Cu7Ga5 (P-1) by DFT (r2SCAN) -> enthalpy of formation -0.06 eV atom⁻¹
Ti2Sn3 (Cmce), (010) surface by DFT (r2SCAN) -> workfunction 4.40 eV
orthorhombic Hg2S3Zn (Cmc2_1), neutral Zn vacancy, Zn-rich by DFT (r2SCAN) -> energy of formation 3.60 eV
orthorhombic AlMnTa (Imma) by DFT (r2SCAN) -> mass per unit volume 9.72 g/cm^3, E_compound − E_competing phases -23 meV atom⁻¹, cohesive energy per atom 5.24 eV atom⁻¹, electronic DOS g(EF) 0.25 per eV per atom
rhombohedral BiIn24S48Sc7 (R3) by r²SCANh -> magnetic moment 0.00 Bohr magnetons per atom
trigonal BaN8Nb4Sr (P-31m) by DFT (r2SCAN) -> shear modulus of elasticity 40 GPa, Young's modulus of elasticity 104 GPa
Sr2Ca2Mg (I4/mmm) by r²SCAN+rVV10 -> shear modulus of elasticity 7 GPa, Young's modulus of elasticity 19 GPa
orthorhombic dysprosium(III) sulfide (Dy2S3) (Pnma) by HSE06 with spin-orbit coupling where it matters, at 300 K (remark: without spin-orbit coupling) -> valence-band DOS effective mass md* from HSE06 0.76 mₑ
Sc2CoAl8 (P4/mmm) by DFT (r2SCAN) -> cell volume per atom 16.3 Å³/atom
(0001) hexagonal BiCaCu surface (P6_3/mmc) by DFT (r2SCAN) -> surface energy per unit area 0.79 J/m2
α-silicon nitride (P31c), interstitial Se atom by DFT (r2SCAN) -> binding energy of a single interstitial Se atom -4.50 eV, excess volume of the cell with one added Se atom over the pristine cell 9.0 Å^3, Se-induced change in net cell magnetic moment (one atom added) 0.00 μ_B
cubic ordered MgTe0.75S0.25 (P-43m) by hybrid DFT (HSE06) -> theoretical electronic band gap 2.87 eV
orthorhombic In3La2Mg (Fmmm) by r²SCAN+rVV10 -> cell volume per atom 27.9 Å³/atom
B4C (Cm), interstitial Cl by r²SCAN, against HSE06's band edges -> defect donor level below the conduction band edge 0.76 eV, energy of the defect's acceptor level (E_VBM = 0) 3.04 eV, depth ΔE of the deepest defect level from the closer of Ec and Ev 0.76 eV
14H-SiC (P3m1), interstitial O by the study of a defect (r²SCAN, against HSE06's band edges) -> E_f(defect) at EF = (EV + EC)/2 for the most favorable chemical potentials 5.31 eV, midgap interstitial formation energy E_form relative to the elemental phase 1.08 eV
(11-20) rhombohedral Cu3LuPt2 surface (R3m) by r²SCAN+rVV10 -> surface energy per unit area 2.05 J/m2